Computed values

r2SCAN shifted to the HSE06 gap with spin–orbit coupling predicts that La₂YAuTe₅ (Cmc2₁) has a long-wavelength refractive index of 3.58, an ε_inf of 12.8, a real refractive index (589 nm) of 3.94, a double refraction at long wavelengths of 0.200, a birefringence (λ = 589 nm) of 0.165 and a direct absorption edge (α = 1 μm⁻¹) of 0.78 eV.

r2SCAN shifted to the HSE06 gap predicts that La₄Si₂O₇Se₃ (I4₁/amd) has a long-wavelength refractive index of 2.23, an ε_inf of 4.98, a real refractive index (589 nm) of 2.33, a double refraction at long wavelengths of 0.017, a birefringence (λ = 589 nm) of 0.017 and an Abbe value of 17.

r2SCAN shifted to the HSE06 gap predicts that K2PdO3 (P63/mcm) has a long-wavelength refractive index of 2.16, an ε_inf of 4.66, a real refractive index (589 nm) of 2.26, a double refraction at long wavelengths of 0.371, a birefringence (λ = 589 nm) of 0.425 and an Abbe value of 15.

r2SCAN shifted to the HSE06 gap gives Ca₃Ta₂O₈ (I4₁/a) a long-wavelength refractive index of 1.94, an ε_inf of 3.77, a real refractive index (589 nm) of 1.98, a double refraction at long wavelengths of 0.005, a birefringence (λ = 589 nm) of 0.005 and an Abbe value of 39.

r2SCAN shifted to the HSE06 gap gives Rb₃B₆O₁₀Cl (R3m) a long-wavelength refractive index of 1.58, an ε_inf of 2.49, a real refractive index (589 nm) of 1.59, a double refraction at long wavelengths of 0.037, a birefringence (λ = 589 nm) of 0.038 and an Abbe value of 72.

r2SCAN+rVV10 shifted to the HSE06 gap predicts that Cs₂HBr (R3m) has a long-wavelength refractive index of 1.66, an ε_inf of 2.77, a real refractive index (589 nm) of 1.70, a double refraction at long wavelengths of 0.015, a birefringence (λ = 589 nm) of 0.018 and an Abbe value of 26.

r2SCAN shifted to the HSE06 gap predicts that CaIn2F8 (C2/m) has a long-wavelength refractive index of 1.56, an ε_inf of 2.43, a real refractive index (589 nm) of 1.57, a double refraction at long wavelengths of 0.031, a birefringence (λ = 589 nm) of 0.032 and an Abbe value of 79.

r2SCAN+rVV10 shifted to the HSE06 gap predicts that C₁₀H₁₈N₂O₂ (P1̄) has a long-wavelength refractive index of 1.60, an ε_inf of 2.56, a real refractive index (589 nm) of 1.62, a double refraction at long wavelengths of 0.164, a birefringence (λ = 589 nm) of 0.179 and an Abbe value of 46.

r2SCAN shifted to the HSE06 gap predicts that LiSm₂MnS₅ (Cmc2₁) has a long-wavelength refractive index of 2.93, an ε_inf of 8.57, a real refractive index (589 nm) of 2.60, a double refraction at long wavelengths of 0.220, a birefringence (λ = 589 nm) of 0.293 and a direct absorption edge (α = 1 μm⁻¹) of 1.10 eV.

r2SCAN+rVV10 shifted to the HSE06 gap gives Fr2PmAgBr6 (Fm-3m) (remark: 4f levels left out) a long-wavelength refractive index of 1.86, an ε_inf of 3.45, a real refractive index (589 nm) of 1.90, an Abbe value of 28, a direct absorption edge (α = 1 μm⁻¹) of 4.85 eV and a calculated offset of the absorption onset above the band gap of 0.32 eV.

r2SCAN shifted to the HSE06 gap predicts that Ca₂SnO₄ (Pccn) has a long-wavelength refractive index of 1.85, an ε_inf of 3.42, a real refractive index (589 nm) of 1.88, a double refraction at long wavelengths of 0.019, a birefringence (λ = 589 nm) of 0.019 and an Abbe value of 40.

r2SCAN+rVV10 shifted to the HSE06 gap gives GaRhO₃ (Cmc2₁) a long-wavelength refractive index of 2.36, an ε_inf of 5.55, a real refractive index (589 nm) of 2.46, a double refraction at long wavelengths of 0.165, a birefringence (λ = 589 nm) of 0.187 and an Abbe value of 16.

r2SCAN+rVV10 shifted to the HSE06 gap gives C₁₅H₉ClN₄O (P1̄) a long-wavelength refractive index of 1.97, an ε_inf of 3.86, a real refractive index (589 nm) of 2.20, a double refraction at long wavelengths of 0.827, a birefringence (λ = 589 nm) of 1.285 and a direct absorption edge (α = 1 μm⁻¹) of 2.71 eV.

r2SCAN shifted to the HSE06 gap gives K3Cd2OsO6 (C2/m) a long-wavelength refractive index of 2.12, an ε_inf of 4.50, a real refractive index (589 nm) of 2.31, a double refraction at long wavelengths of 0.314, a birefringence (λ = 589 nm) of 0.553 and a direct absorption edge (α = 1 μm⁻¹) of 2.56 eV.

r2SCAN shifted to the HSE06 gap predicts that PbPtO₂ (Imma) has a long-wavelength refractive index of 2.97, an ε_inf of 8.85, a real refractive index (589 nm) of 3.26, a double refraction at long wavelengths of 0.132, a birefringence (λ = 589 nm) of 0.525 and a direct absorption edge (α = 1 μm⁻¹) of 0.93 eV.

r2SCAN+U shifted to the HSE06 gap gives ZnCoGeO₄ (P4₁22) a long-wavelength refractive index of 1.94, an ε_inf of 3.77, a real refractive index (589 nm) of 1.98, a double refraction at long wavelengths of 0.004, a birefringence (λ = 589 nm) of 0.006 and an Abbe value of 34.

r2SCAN+U+rVV10 shifted to the HSE06 gap gives Ba2MnBr6 (P21/c) a long-wavelength refractive index of 1.88, an ε_inf of 3.53, a real refractive index (589 nm) of 1.92, a double refraction at long wavelengths of 0.019, a birefringence (λ = 589 nm) of 0.020 and an Abbe value of 32.

r2SCAN+rVV10 shifted to the HSE06 gap gives KNaPuCl₆ (P3̄1c) a long-wavelength refractive index of 1.68, an ε_inf of 2.81, a real refractive index (589 nm) of 1.71, a double refraction at long wavelengths of 0.039, a birefringence (λ = 589 nm) of 0.048 and an Abbe value of 25.

r2SCAN shifted to the HSE06 gap with spin–orbit coupling predicts that Cs₃Bi₂F₉ (P321) has a long-wavelength refractive index of 1.55, an ε_inf of 2.41, a real refractive index (589 nm) of 1.57, a double refraction at long wavelengths of 0.016, a birefringence (λ = 589 nm) of 0.019 and an Abbe value of 34.

r2SCAN shifted to the HSE06 gap predicts that SrCuScSeS₂ (Cmcm) has a long-wavelength refractive index of 2.58, an ε_inf of 6.64, a real refractive index (589 nm) of 2.82, a double refraction at long wavelengths of 0.183, a birefringence (λ = 589 nm) of 0.272 and a direct absorption edge (α = 1 μm⁻¹) of 2.43 eV.

r2SCAN+U shifted to the HSE06 gap gives CaMn₂SnO₆ (R3) a long-wavelength refractive index of 2.48, an ε_inf of 6.14, a real refractive index (589 nm) of 3.27, a double refraction at long wavelengths of 0.037, a birefringence (λ = 589 nm) of 0.131 and a direct absorption edge (α = 1 μm⁻¹) of 1.88 eV.

r2SCAN shifted to the HSE06 gap predicts that Ba₂Lu₂O₅ (P4/mmm) has a long-wavelength refractive index of 1.96, an ε_inf of 3.85, a real refractive index (589 nm) of 2.00, a double refraction at long wavelengths of 0.052, a birefringence (λ = 589 nm) of 0.061 and an Abbe value of 32.

r2SCAN+rVV10 shifted to the HSE06 gap predicts that Sr₂GeTe₂S₂ (P2₁/m) has a long-wavelength refractive index of 2.60, an ε_inf of 6.77, a real refractive index (589 nm) of 3.01, a double refraction at long wavelengths of 0.369, a birefringence (λ = 589 nm) of 0.903 and a direct absorption edge (α = 1 μm⁻¹) of 1.95 eV.

r2SCAN+rVV10 shifted to the HSE06 gap gives Sr₃P₂S₈ (R3̄c) a long-wavelength refractive index of 2.09, an ε_inf of 4.35, a real refractive index (589 nm) of 2.15, a double refraction at long wavelengths of 0.006, a birefringence (λ = 589 nm) of 0.013 and an Abbe value of 23.

r2SCAN+rVV10 shifted to the HSE06 gap gives C₁₄H₁₈N₄O₃ (P1̄) a long-wavelength refractive index of 1.72, an ε_inf of 2.95, a real refractive index (589 nm) of 1.76, a double refraction at long wavelengths of 0.262, a birefringence (λ = 589 nm) of 0.298 and an Abbe value of 24.

r2SCAN+rVV10 shifted to the HSE06 gap gives TlLuMnSe₃ (Cmcm) a long-wavelength refractive index of 2.68, an ε_inf of 7.20, a real refractive index (589 nm) of 2.95, a double refraction at long wavelengths of 0.092, a birefringence (λ = 589 nm) of 0.158 and a direct absorption edge (α = 1 μm⁻¹) of 2.65 eV.

r2SCAN+U shifted to the HSE06 gap predicts that MnGa2MoO8 (Cmmm) has a long-wavelength refractive index of 2.48, an ε_inf of 6.17, a real refractive index (589 nm) of 2.69, a double refraction at long wavelengths of 0.308, a birefringence (λ = 589 nm) of 0.357 and a direct absorption edge (α = 1 μm⁻¹) of 2.51 eV.

r2SCAN shifted to the HSE06 gap predicts that Fr₃Na₂F₅ (I4/mmm) has a long-wavelength refractive index of 1.54, an ε_inf of 2.36, a real refractive index (589 nm) of 1.55, a double refraction at long wavelengths of 0.005, a birefringence (λ = 589 nm) of 0.006 and an Abbe value of 73.

r2SCAN+U shifted to the HSE06 gap gives Bi₂FeGaO₆ (Cm) a long-wavelength refractive index of 2.29, an ε_inf of 5.22, a real refractive index (589 nm) of 2.38, a double refraction at long wavelengths of 0.121, a birefringence (λ = 589 nm) of 0.140 and an Abbe value of 17.

r2SCAN shifted to the HSE06 gap predicts that Sr₂SnO₄ (Pbam) has a long-wavelength refractive index of 1.88, an ε_inf of 3.52, a real refractive index (589 nm) of 1.91, a double refraction at long wavelengths of 0.044, a birefringence (λ = 589 nm) of 0.047 and an Abbe value of 36.

r2SCAN shifted to the HSE06 gap predicts that SbP₂O₆F (C2/c) has a long-wavelength refractive index of 1.66, an ε_inf of 2.74, a real refractive index (589 nm) of 1.68, a double refraction at long wavelengths of 0.058, a birefringence (λ = 589 nm) of 0.065 and an Abbe value of 38.

r2SCAN+rVV10 shifted to the HSE06 gap gives Fr₂GeP₂ (Ibam) a long-wavelength refractive index of 2.47, an ε_inf of 6.11, a real refractive index (589 nm) of 2.77, a double refraction at long wavelengths of 0.266, a birefringence (λ = 589 nm) of 0.305 and a direct absorption edge (α = 1 μm⁻¹) of 2.26 eV.